| Compound | Symmetry | Case | Method | Result |
|---|---|---|---|---|
| Sr$_{2}$SiS$_{4}$ | #4 | temperature: 600, bands: hse06, carriers: holes, doping: 19 | AMSET without the carriers' screening of phonons (r²SCAN's bands fitted to HSE06's, with spin-orbit coupling) | AMSET-predicted Seebeck coefficient α at n$_{h}$ = 10¹⁹ cm⁻³ and T = 600 K 484 μV/K; maximum p-type power factor at 600 K from AMSET 2.1 μW/(cm K²); (S²σ)_max for hole doping along the highest-PF axis (AMSET, T = 600 K) 6.0 μW/(cm K²); thermoelectric power factor (PF) anisotropy ratio, best/worst axis, with hole doping optimized for the best axis (AMSET, T = 600 K) 29.7; figure of merit zT at 600 K and optimal hole doping, using an assumed value of κ$_{l}$ 0.12 |
| Cu2BeGeTe4 | I-4 | - | AMSET without the carriers' screening of phonons (r²SCAN's bands fitted to HSE06's, with spin-orbit coupling) | AMSET-predicted Seebeck coefficient α at n$_{h}$ = 10¹⁹ cm⁻³ and T = 600 K 337 μV/K; polar optical phonon scattering rate of holes in the pure crystal at 600 K 13.5 per ps |
| Cu2GaBS4 | I-4 | temperature: 600, bands: hse06, carriers: holes, doping: 19 | AMSET without the carriers' screening of phonons (r²SCAN's bands fitted to HSE06's, with spin-orbit coupling) | AMSET-predicted Seebeck coefficient α at n$_{h}$ = 10¹⁹ cm⁻³ and T = 600 K 513 μV/K; maximum p-type power factor at 600 K from AMSET 24.0 μW/(cm K²); (S²σ)_max for hole doping along the highest-PF axis (AMSET, T = 600 K) 24.3 μW/(cm K²); thermoelectric power factor (PF) anisotropy ratio, best/worst axis, with hole doping optimized for the best axis (AMSET, T = 600 K) 1.0; figure of merit zT at 600 K and optimal hole doping, using an assumed value of κ$_{l}$ 0.83 |
| alpha-GeSe | #62 | - | AMSET without the carriers' screening of phonons (r²SCAN's bands fitted to HSE06's, with spin-orbit coupling) | AMSET-predicted Seebeck coefficient α at n$_{h}$ = 10¹⁹ cm⁻³ and T = 600 K 420 μV/K; polar optical phonon scattering rate of holes in the pure crystal at 600 K 117.8 per ps; POP share of the total hole scattering rate at 600 K (pure crystal) 86 %; AMSET-predicted p-type electrical conductivity at a carrier density of 10¹⁹ cm⁻³ and T = 600 K 21 S/cm |
| Ga2AlN3 | Cmc21 | temperature: 600, bands: hse06, carriers: holes, doping: 19 | AMSET without the carriers' screening of phonons (r²SCAN's bands fitted to HSE06's, with spin-orbit coupling) | AMSET-predicted Seebeck coefficient α at n$_{h}$ = 10¹⁹ cm⁻³ and T = 600 K 483 μV/K; maximum p-type power factor at 600 K from AMSET 11.4 μW/(cm K²); (S²σ)_max for hole doping along the highest-PF axis (AMSET, T = 600 K) 12.0 μW/(cm K²); thermoelectric power factor (PF) anisotropy ratio, best/worst axis, with hole doping optimized for the best axis (AMSET, T = 600 K) 1.1; figure of merit zT at 600 K and optimal hole doping, using an assumed value of κ$_{l}$ 0.50 |
| CaPb$_{3}$Te$_{4}$ | #166 | temperature: 600, bands: hse06, carriers: holes, doping: 19 | AMSET without the carriers' screening of phonons (r²SCAN's bands fitted to HSE06's, with spin-orbit coupling) | AMSET-predicted Seebeck coefficient α at n$_{h}$ = 10¹⁹ cm⁻³ and T = 600 K 170 μV/K; maximum p-type power factor at 600 K from AMSET 2.6 μW/(cm K²); (S²σ)_max for hole doping along the highest-PF axis (AMSET, T = 600 K) 5.4 μW/(cm K²); thermoelectric power factor (PF) anisotropy ratio, best/worst axis, with hole doping optimized for the best axis (AMSET, T = 600 K) 1.0; figure of merit zT at 600 K and optimal hole doping, using an assumed value of κ$_{l}$ 0.15 |
| ordered GeSe$_{0.5}$S$_{0.5}$ | #2 | - | AMSET without the carriers' screening of phonons (r²SCAN's bands fitted to HSE06's, with spin-orbit coupling) | AMSET-predicted Seebeck coefficient α at n$_{h}$ = 10¹⁹ cm⁻³ and T = 600 K 431 μV/K; polar optical phonon scattering rate of holes in the pure crystal at 600 K 122.1 per ps; POP share of the total hole scattering rate at 600 K (pure crystal) 89 %; AMSET-predicted p-type electrical conductivity at a carrier density of 10¹⁹ cm⁻³ and T = 600 K 19 S/cm |
| Zn$_{2}$SiS$_{4}$ | #82 | temperature: 600, bands: hse06, carriers: holes, doping: 19 | AMSET without the carriers' screening of phonons (r²SCAN's bands fitted to HSE06's, with spin-orbit coupling) | AMSET-predicted Seebeck coefficient α at n$_{h}$ = 10¹⁹ cm⁻³ and T = 600 K 489 μV/K; maximum p-type power factor at 600 K from AMSET 9.5 μW/(cm K²); (S²σ)_max for hole doping along the highest-PF axis (AMSET, T = 600 K) 11.3 μW/(cm K²); thermoelectric power factor (PF) anisotropy ratio, best/worst axis, with hole doping optimized for the best axis (AMSET, T = 600 K) 1.5; figure of merit zT at 600 K and optimal hole doping, using an assumed value of κ$_{l}$ 0.38 |
| Zn4Se3S | I-42m | temperature: 600, bands: hse06, carriers: holes, doping: 19 | AMSET without the carriers' screening of phonons (r²SCAN's bands fitted to HSE06's, with spin-orbit coupling) | AMSET-predicted Seebeck coefficient α at n$_{h}$ = 10¹⁹ cm⁻³ and T = 600 K 411 μV/K; maximum p-type power factor at 600 K from AMSET 11.7 μW/(cm K²); (S²σ)_max for hole doping along the highest-PF axis (AMSET, T = 600 K) 11.9 μW/(cm K²); thermoelectric power factor (PF) anisotropy ratio, best/worst axis, with hole doping optimized for the best axis (AMSET, T = 600 K) 1.1; figure of merit zT at 600 K and optimal hole doping, using an assumed value of κ$_{l}$ 0.45 |
| NaCuSe$_{2}$ | #58 | temperature: 600, bands: hse06, carriers: holes, doping: 19 | AMSET without the carriers' screening of phonons (r²SCAN's bands fitted to HSE06's, with spin-orbit coupling) | AMSET-predicted Seebeck coefficient α at n$_{h}$ = 10¹⁹ cm⁻³ and T = 600 K 411 μV/K; maximum p-type power factor at 600 K from AMSET 17.0 μW/(cm K²); (S²σ)_max for hole doping along the highest-PF axis (AMSET, T = 600 K) 55.2 μW/(cm K²); thermoelectric power factor (PF) anisotropy ratio, best/worst axis, with hole doping optimized for the best axis (AMSET, T = 600 K) 37.2; figure of merit zT at 600 K and optimal hole doping, using an assumed value of κ$_{l}$ 0.45 |
| Ba$_{2}$InO$_{3}$Cl | #129 | temperature: 600, bands: hse06, carriers: holes, doping: 19 | AMSET without the carriers' screening of phonons (r²SCAN's bands fitted to HSE06's, with spin-orbit coupling) | AMSET-predicted Seebeck coefficient α at n$_{h}$ = 10¹⁹ cm⁻³ and T = 600 K 391 μV/K; maximum p-type power factor at 600 K from AMSET 1.7 μW/(cm K²); (S²σ)_max for hole doping along the highest-PF axis (AMSET, T = 600 K) 2.5 μW/(cm K²); thermoelectric power factor (PF) anisotropy ratio, best/worst axis, with hole doping optimized for the best axis (AMSET, T = 600 K) 1000; figure of merit zT at 600 K and optimal hole doping, using an assumed value of κ$_{l}$ 0.09 |
| BiScS3 | Pnma | temperature: 600, bands: hse06, carriers: holes, doping: 19 | AMSET without the carriers' screening of phonons (r²SCAN's bands fitted to HSE06's, with spin-orbit coupling) | AMSET-predicted Seebeck coefficient α at n$_{h}$ = 10¹⁹ cm⁻³ and T = 600 K 441 μV/K; maximum p-type power factor at 600 K from AMSET 4.3 μW/(cm K²); (S²σ)_max for hole doping along the highest-PF axis (AMSET, T = 600 K) 6.5 μW/(cm K²); thermoelectric power factor (PF) anisotropy ratio, best/worst axis, with hole doping optimized for the best axis (AMSET, T = 600 K) 3.1; figure of merit zT at 600 K and optimal hole doping, using an assumed value of κ$_{l}$ 0.24 |
| Mg2Ge2As3P | C2 | temperature: 600, bands: hse06, carriers: holes, doping: 19 | AMSET without the carriers' screening of phonons (r²SCAN's bands fitted to HSE06's, without spin-orbit coupling) | AMSET-predicted Seebeck coefficient α at n$_{h}$ = 10¹⁹ cm⁻³ and T = 600 K 362 μV/K; maximum p-type power factor at 600 K from AMSET 24.2 μW/(cm K²); (S²σ)_max for hole doping along the highest-PF axis (AMSET, T = 600 K) 26.6 μW/(cm K²); thermoelectric power factor (PF) anisotropy ratio, best/worst axis, with hole doping optimized for the best axis (AMSET, T = 600 K) 1.2; figure of merit zT at 600 K and optimal hole doping, using an assumed value of κ$_{l}$ 0.71 |
| SrSn$_{3}$Te$_{4}$ | #166 | temperature: 600, bands: hse06, carriers: holes, doping: 19 | AMSET without the carriers' screening of phonons (r²SCAN's bands fitted to HSE06's, with spin-orbit coupling) | AMSET-predicted Seebeck coefficient α at n$_{h}$ = 10¹⁹ cm⁻³ and T = 600 K 164 μV/K; maximum p-type power factor at 600 K from AMSET 3.5 μW/(cm K²); (S²σ)_max for hole doping along the highest-PF axis (AMSET, T = 600 K) 10.7 μW/(cm K²); thermoelectric power factor (PF) anisotropy ratio, best/worst axis, with hole doping optimized for the best axis (AMSET, T = 600 K) 4.2; figure of merit zT at 600 K and optimal hole doping, using an assumed value of κ$_{l}$ 0.19 |
| 2H-SnS$_{2}$ | - | temperature: 600, bands: hse06, carriers: holes, doping: 19 | AMSET without the carriers' screening of phonons (r²SCAN's bands fitted to HSE06's, with spin-orbit coupling) | AMSET-predicted Seebeck coefficient α at n$_{h}$ = 10¹⁹ cm⁻³ and T = 600 K 614 μV/K; maximum p-type power factor at 600 K from AMSET 21.5 μW/(cm K²); (S²σ)_max for hole doping along the highest-PF axis (AMSET, T = 600 K) 24.3 μW/(cm K²); thermoelectric power factor (PF) anisotropy ratio, best/worst axis, with hole doping optimized for the best axis (AMSET, T = 600 K) 1.4; figure of merit zT at 600 K and optimal hole doping, using an assumed value of κ$_{l}$ 0.88 |
| tetradymite (Bi2Te2S) | R-3m | - | AMSET without the carriers' screening of phonons (r²SCAN's bands fitted to HSE06's, with spin-orbit coupling) | AMSET-predicted Seebeck coefficient α at n$_{h}$ = 10¹⁹ cm⁻³ and T = 600 K 170 μV/K; polar optical phonon scattering rate of holes in the pure crystal at 600 K 133.4 per ps; AMSET-predicted p-type electrical conductivity at a carrier density of 10¹⁹ cm⁻³ and T = 600 K 58 S/cm |
| AgZnGaTe3 | C2221 | temperature: 600, bands: hse06, carriers: holes, doping: 19 | AMSET without the carriers' screening of phonons (r²SCAN's bands fitted to HSE06's, with spin-orbit coupling) | AMSET-predicted Seebeck coefficient α at n$_{h}$ = 10¹⁹ cm⁻³ and T = 600 K 355 μV/K; maximum p-type power factor at 600 K from AMSET 18.0 μW/(cm K²); (S²σ)_max for hole doping along the highest-PF axis (AMSET, T = 600 K) 19.0 μW/(cm K²); thermoelectric power factor (PF) anisotropy ratio, best/worst axis, with hole doping optimized for the best axis (AMSET, T = 600 K) 1.2; figure of merit zT at 600 K and optimal hole doping, using an assumed value of κ$_{l}$ 0.67 |
| BeAl$_{2}$S$_{4}$ | #82 | temperature: 600, bands: hse06, carriers: holes, doping: 19 | AMSET without the carriers' screening of phonons (r²SCAN's bands fitted to HSE06's, with spin-orbit coupling) | AMSET-predicted Seebeck coefficient α at n$_{h}$ = 10¹⁹ cm⁻³ and T = 600 K 560 μV/K; maximum p-type power factor at 600 K from AMSET 12.0 μW/(cm K²); (S²σ)_max for hole doping along the highest-PF axis (AMSET, T = 600 K) 14.1 μW/(cm K²); thermoelectric power factor (PF) anisotropy ratio, best/worst axis, with hole doping optimized for the best axis (AMSET, T = 600 K) 1.8; figure of merit zT at 600 K and optimal hole doping, using an assumed value of κ$_{l}$ 0.56 |
| CaZn$_{2}$P$_{2}$ | #164 | temperature: 600, bands: hse06, carriers: holes, doping: 19 | AMSET without the carriers' screening of phonons (r²SCAN's bands fitted to HSE06's, with spin-orbit coupling) | AMSET-predicted Seebeck coefficient α at n$_{h}$ = 10¹⁹ cm⁻³ and T = 600 K 356 μV/K; maximum p-type power factor at 600 K from AMSET 20.0 μW/(cm K²); (S²σ)_max for hole doping along the highest-PF axis (AMSET, T = 600 K) 20.5 μW/(cm K²); thermoelectric power factor (PF) anisotropy ratio, best/worst axis, with hole doping optimized for the best axis (AMSET, T = 600 K) 1.1; figure of merit zT at 600 K and optimal hole doping, using an assumed value of κ$_{l}$ 0.61 |
| Ga$_{2}$AlTe$_{3}$ | #12 | temperature: 600, bands: hse06, carriers: holes, doping: 19 | AMSET without the carriers' screening of phonons (r²SCAN's bands fitted to HSE06's, with spin-orbit coupling) | AMSET-predicted Seebeck coefficient α at n$_{h}$ = 10¹⁹ cm⁻³ and T = 600 K 440 μV/K; maximum p-type power factor at 600 K from AMSET 10.0 μW/(cm K²); (S²σ)_max for hole doping along the highest-PF axis (AMSET, T = 600 K) 16.3 μW/(cm K²); thermoelectric power factor (PF) anisotropy ratio, best/worst axis, with hole doping optimized for the best axis (AMSET, T = 600 K) 4.8; figure of merit zT at 600 K and optimal hole doping, using an assumed value of κ$_{l}$ 0.47 |
| chalcopyrite CuAlSe$_{2}$ | #122 | temperature: 600, bands: hse06, carriers: holes, doping: 19 | AMSET without the carriers' screening of phonons (r²SCAN's bands fitted to HSE06's, without spin-orbit coupling) | AMSET-predicted Seebeck coefficient α at n$_{h}$ = 10¹⁹ cm⁻³ and T = 600 K 468 μV/K; maximum p-type power factor at 600 K from AMSET 20.5 μW/(cm K²); (S²σ)_max for hole doping along the highest-PF axis (AMSET, T = 600 K) 21.6 μW/(cm K²); thermoelectric power factor (PF) anisotropy ratio, best/worst axis, with hole doping optimized for the best axis (AMSET, T = 600 K) 1.1; figure of merit zT at 600 K and optimal hole doping, using an assumed value of κ$_{l}$ 0.68 |